DFT results

compound  functional  lattice constant a [Å]  lab value
rock-salt CdO  PBEsol  4.687  a = 4.695 Å (cubic)